Calculated properties

- lanthanum oxyiodide [R-3m]: r²SCAN+D4 density 5.69 g/cm³, energy above competing phases 134 meV/atom